DFT results

Calculations on YInV2O8 (space group I-4m2) with r2SCAN meta-GGA yield a gap slope with pressure of 32.5 meV/GPa, a calculated gap slope with log volume of -4.87 eV, a calculated least direct gap slope with log volume of -4.87 eV and a hydrostatic bulk modulus of 150 GPa.

Calculations on Ag2SnF7 (space group C2/c) with r2SCAN meta-GGA yield a volume of 13.5 Å³/atom.

With r2SCAN meta-GGA, we obtain for RaAm(PO4)2 (space group C2/c) an electron mass (along c) of 3.0 m_e and an electron mass (along b) of 6.0 m_e.

With r2SCAN+U shifted to the HSE06 gap, we obtain for GaCrCl2F (space group P4/mmm) a calculated onset above band gap of 1.30 eV, an onset of direct absorption at 10 per μm of 3.02 eV, a direct absorption at 589 nm of 0.00 per μm and an efficiency of an ideal solar cell 0.5 μm thick by direct absorption of 2.4 %.

With r2SCAN meta-GGA, we obtain for Fe2Co5Si (space group Pbam) a bulk modulus of 200 GPa.

With r2SCAN meta-GGA, we obtain for LaYCu2O2Te2 (space group P4mm) an elastic constant (C11) of 158 GPa, an elastic constant (C12) of 42.6 GPa, an elastic constant (C13) of 52.3 GPa, an elastic constant (C33) of 95.0 GPa, an elastic constant (C44) of -0.4 GPa and an elastic constant (C66) of 38.4 GPa.

With r2SCAN meta-GGA, we obtain for NiAsS (nickel sulfarsenide) (space group Pmn21) an electrons per atom (filled shells, Ni 3d) of 8.7, a band centre from the Fermi level (filled shells, Ni 3d) of -2.86 eV, an electrons per atom (filled shells, As 4s) of 1.8, a band centre from the Fermi level (filled shells, As 4s) of -11.40 eV, an electrons per atom (filled shells, As 4p) of 3.3 and a band centre from the Fermi level (filled shells, As 4p) of -4.35 eV.

Calculations on CeYbSe3 (space group Cmcm) with r2SCAN+rVV10 yield a states at the Fermi level per eV per atom of its element (Ce 5d) of 0.060, a states at the Fermi level per eV per atom of its element (Ce 4f) of 4.30, a states at the Fermi level per eV per atom of its element (Yb 5d) of 0.056, a states at the Fermi level per eV per atom of its element (Yb 4f) of 3.26 and a states at the Fermi level per eV per atom of its element (Se 4p) of 0.15.

Calculations on Sn2SeS (space group Pmn21) with r2SCAN+rVV10 yield an electron mass within layers of 0.19 m_e, an electron density of states mass of 0.43 m_e, an effective density of conduction states at 300 K of 7.2e+18 per cm³, a distance to the next conduction band of 0.65 eV, a hole mass of 0.39 m_e and a hole mass within layers of 0.26 m_e.

With r2SCAN+U, we obtain for Li2Ni3RhO8 (space group C2/m) an electron mass (at 3° from c) of 0.82 m_e, an electron mass (along b) of 1.6 m_e and an electron mass (at 3° from the normal to the bc plane) of 31 m_e.

With r2SCAN meta-GGA, we obtain for Sc2Pt4GaAl (space group Amm2) a plasma frequency of 4.29 eV, a rms Fermi velocity of 4.85 ×10⁵ m/s, a resistivity times mean free path of 14.2 ×10⁻¹⁶ Ω m², a lowest plasma frequency of 3.26 eV, a highest plasma frequency of 4.75 eV and a resistivity times mean free path along best axis of 11.1 ×10⁻¹⁶ Ω m².

With r2SCAN meta-GGA, we obtain for Sc2Cr4Si3C3 (space group C2/c) a states at the Fermi level of 0.25 per eV per atom.

With r2SCAN+rVV10, we obtain for Ba5AcS6 (space group C2/m) a nearest neighbours (Ac–S) of 3.05 Å and a nearest neighbours (Ba–S) of 3.16 Å.

With r2SCAN+rVV10, we obtain for CsIn4Cl5 (space group C2/m) a mean Bader basin volume (Cs) of 39.0 Å³, a mean Bader basin volume (In) of 31.4 Å³ and a mean Bader basin volume (Cl) of 33.6 Å³.

Calculations on Ca2AlWO6 (space group P21/c) with HSE06 hybrid DFT yield a calculated band gap of 1.45 eV.

Calculations on ScHfSb (space group P4/nmm) with r2SCAN meta-GGA (remark: metallic, and in good metals electrons carry most of the heat) yield an electronic thermal conductivity by Wiedemann Franz at 300 K of 16 W/(m K), a bulk over shear modulus of 2.28, a longitudinal sound speed of 4.21 km/s, a transverse sound speed of 2.22 km/s, a mean sound speed of 2.48 km/s, a Debye temperature of 260 K and a minimum lattice thermal conductivity of 0.60 W/(m K).